TiZrI$_5$Br (space group Cm); r2SCAN+D3(BJ); average distance from Zr to its 8 nearest neighbors 2.941 angstrom; average distance from Ti to its 8 nearest neighbors 2.908 angstrom